We ran HSE06 ΔSCF on an N atom (bonded to 4 Ga at 1.93 to 1.97 Å; 3.2 Å from the defect's centre; 4.2 Å into the GaN from the interface at the Ga face (0001) of GaN) at an N vacancy (charge +1; 4.2 Å into the GaN from the interface at the Ga face (0001) of GaN) in a stack of pseudomorphic Al0.25Ga0.75N/GaN(0001) (remark: atoms' shifts narrowly missed their lab check; one small model of the interface; the alloy is an ordered stand-in) and found that its N 1s BE shift vs. the same atom without the defect is 0.40 eV.
We ran r2SCAN on HSE06 geometries on F on O's site next to Zr on Y's site in cubic Y2O3 (Ia-3) (charge -1, spin 1/2, on the Y site with 6 O at a mean 2.28 Å, about C1 symmetry, nucleus: Y with 6 O at 2.24 to 2.39 Å, 3.77 Å from the atom with the most spin) (remark: hardly checked against measurements for such a metal; the orbital term is left out, and may be large; the isotropic part lacks core polarization) and found that its ⁸⁹Y isotropic hyperfine coupling constant is -24.1 MHz and its A_dip(⁸⁹Y) (A∥ = A_iso + 2A_dip) is -3.19 MHz.
When a surface O atom (bonded to H and 2 Ti; level with the adsorbate-free surface's top heavy atom) beside the adsorbed product of the step H2O → OH* + H* (H2O dissociates at a bond to H) on pristine (110) facet of rutile-type TiO2 (at a coverage of 0.87/nm²) is calculated with r2SCAN on r2SCAN+rVV10 geometries (remark: the product may have lower forms), the ground-state Bader charge of O is -1.26 e and the Bader charge of O with the core hole (hole charge included) is -0.78 e.
We ran r2SCAN on polar orthorhombic (Pca21) HfO2 with Gd on 6.25% of the cation sites and compensating vacancies on 1.56% of the O sites (-1% biaxially strained (001) film, disorder represented by a single Hf30Gd2O63 SQS, concerted polarization flip via Pbcm as the oxygens pass between cations from one side of their plane to the other) (remark: not checked against measurements) and found that its ΔEsw (switching barrier) is 168.0 meV per formula unit, its energy of the polarization-reversed state with respect to the starting state, for a fixed dopant arrangement is 3.6 meV per formula unit and its spontaneous polarization Ps (half the switched charge along c) is 67.6 μC/cm2.
When a single Cl-for-O substitution in an amorphous oxide with cation composition In:Ga:Zn = 1:4:1 (O site originally coordinated by three Ga at 1.85, 1.90 and 2.13 Å and one Zn at 2.20 Å) is calculated with DD-PBE0 (remark: a learned potential made the glass; not checked against measurements; one site in one model), the V_O filling energy per ½Cl2 (charge 0 vacant, +1 occupied, εF at the CBM, negative if energy is released) is -0.46 eV and the V_O filling energy per ½Cl2 (charge +2 vacant, +1 occupied, εF at the CBM, negative if energy is released) is -1.58 eV.
When a Hf atom (in Cl3Hf; bonded to 3 Cl, and to 3 O of the surface) of reacted HfCl4 (split into Cl3Hf (on In and O) and Cl (on In)) on hydroxylated bixbyite In2O3(111) surface with 3.4 bridging OH groups per nm² (at a coverage of 0.56/nm²) is calculated with HSE06 ΔSCF on r2SCAN+rVV10 geometries (remark: its lab check passed, but had no case like this; its calibration, in a metal, may not carry over; other products may be lower; less sure for a transition metal in a compound), the Hf 4f7/2 BE (vs. E_vac of the adsorbate-free surface, one-point calibration to experiment) is 21.08 eV.
We ran PBEsol on a kink in a ledge lying along [1-11] on the (110) surface plane of RuAl (Pm-3m) (bulk-terminated, unreconstructed (10 7 -2) vicinal slab, kinks every 12.0 Å on 8.9 Å terraces, Al excess of 0.5 atoms per kink over bulk plus terraces, average over 12-fold-coordinated Ru (cutoff 3.09 Å)) and found that its displacement Δz from the ideal bulk site along the outward normal of the vicinal surface is 0.11 Å, its mean bond strain with respect to the bulk crystal is 0.3 % and its centre of gravity of the occupied d states referenced to the Fermi energy is -2.08 eV.
We ran HSE06 + one-dimensional multiphonon theory on the N–vacancy complex (N_O–V_Ga) in beta-Ga2O3 (C2/m) (Ga site with 4 O neighbours at a mean 1.84 Å and O site with 3 Ga neighbours at a mean 1.91 Å, magnetic moment 1 μ_B at q = +3 and 0 μ_B at q = +2, metastable configuration at q = +2) (remark: one charge is never the lowest (negative U); the same atoms are lower as another defect; it has rearranged away from the named sites; near or past the s-wave limit, so it only shows fast capture; such values missed their lab check badly, and real capture can be far faster) and found that its direct multiphonon electron capture cross-section at room temperature, charge state +3 is 8.6e-13 cm², its direct multiphonon electron capture cross-section at 150 K, charge state +3 is 1.5e-12 cm², its direct multiphonon electron capture cross-section at 450 K, charge state +3 is 6.3e-13 cm², its nonradiative electron capture coefficient at room temperature, direct multiphonon emission, for a center initially in charge state +3 is 1.9e-05 cm³/s and its Eσ for electron capture near 300 K, initial charge state q = +3 is -0.02 eV.
When a substitutional H impurity at the N site (H_N) in c-BN (charge state 0, optimized geometry with off-center H, 1E20 defects/cc) is calculated with r2SCAN + T-matrix and Boltzmann transport (remark: this method missed its lab check), the avg. phonon-defect scattering rate (ΔIFC only, f = 3 THz) is 1.6 ns⁻¹, the avg. phonon-defect scattering rate (ΔIFC only, f = 4 THz) is 12 ns⁻¹, the avg. phonon-defect scattering rate (ΔIFC only, f = 6 THz) is 180 ns⁻¹, the avg. phonon-defect scattering rate (ΔIFC only, f = 8 THz) is 41 ns⁻¹, the avg. phonon-defect scattering rate (ΔIFC only, f = 12 THz) is 190 ns⁻¹ and the avg. phonon-defect scattering rate (ΔIFC only, f = 16 THz) is 130 ns⁻¹.
We ran r2SCAN on the Mg–vacancy complex (Mg_Zn–V_In) in InGaZnO4 (P2/m) (cation-ordered structure, In site coordinated by 6 O, average distance 2.19 Å, total magnetic moment 2 μB for q = -1 and 1 μB for q = -2) (remark: the same atoms are lower as another defect; such values missed their lab check) and found that its effective vibrational energy ħΩ of the charge -1 state along the -1/-2 configuration coordinate is 22 meV, its lattice relaxation energy in charge state -2, starting from the relaxed structure of charge state -1 is 0.53 eV, its electron–phonon coupling strength (Huang–Rhys factor) in charge state -2, from the geometry of charge state -1 is 15, its effective vibrational energy ħΩ of the charge -2 state along the -1/-2 configuration coordinate is 24 meV and its emission linewidth at 0 K for electron capture by the -1 charge state is 0.37 eV.
When the aqueous cleavage of the Al-O bond of Al(OH)2(H2O)-OSi(OH)3 (a cluster model of a silicate of Al) by OH⁻ (3 further explicit waters, etchant at 1 mol/L, hydrolysis) is calculated with r2SCAN-D4/SMD//B3LYP-D4 (remark: this method missed its lab check; the metal has fewer neighbors than in many solids, so may react far more easily than its film; the metal may hold too few waters; ωB97M-V's barriers on metals are below measured ones; forms with a further bridge, which can be much lower, were left out), the ΔG‡ at 25 °C (maximum rise in G from the reactants or any prior minimum) is 54.0 kJ/mol and the log10 of the reaction rate per bond in 1/s from the Eyring equation at 25 °C with 1 M etchant is 3.3.
We ran rev-vdW-DF2 on HNMe2 adsorbed on Pt(111), with a quarter layer of O in fcc hollows (2×2) (non-dissociative adsorption, θ = 0.94 nm⁻²) (remark: not checked against measurements) and found that its ΔE_ads (negative means binding) is -1.37 eV.
When the Zn–H complex (Zn_Al–H_i) in alpha-Al2O3 (R-3c) (N↑ − N↓ equivalent to 0 μB at q = 0 and 1 μB at q = -1, higher-lying local minimum at q = 0) is calculated with r2SCAN (remark: one charge is never the lowest (negative U); this method missed its lab check), the (0/−) defect level above the top of the valence band is 5.38 eV and the (0/−) defect level below the bottom of the conduction band is 1.77 eV.
We ran r2SCAN on Al-site Zn near the a-Al2O3/a-InGaZnO4 interface (a-Al2O3 side, 5.0 Å from interface 1, site with 5 O nearest neighbors) (remark: one site in one model; the glass itself may hold the carrier; not converged with the cell's size; the same calculation in HSE06 missed its lab check) and found that its Fermi level above the amorphous InGaZnO4 VBM at which charge states 0 and -1 have equal formation energy is 0.92 eV.
We ran optB88-vdW//rev-vdW-DF2 on SiH4 adsorbed on Si-terminated CoSi2(111) precovered with 3.4 acac per nm² (1.49 nm² cell, acac: acetylacetonate) (remark: the same calculation in rev-vdW-DF2 missed its lab check on clean surfaces; the surface itself rearranges; the layer rearranges into a lower form than its reference; the layer has a lower arrangement that the search missed) and found that its binding energy to the surface (negative if bound) is -0.28 eV.
When Al(acac)I2(ads) → AlI2(ads) + acac(ads) on Ni2Al3(10-11) with Al termination (acac: acetylacetonate) is calculated with rev-vdW-DF2 (remark: DFT didn't follow the whole path), the breaking Al-O bond distance at the TS is 2.42 Å, the modulus of the imaginary harmonic frequency of the transition structure on a rigid slab is 96 cm^-1, the transition-state net Bader charge of the adsorbate is -3.06 e and the ΔE_ZPE‡ for the forward reaction is -0.02 eV.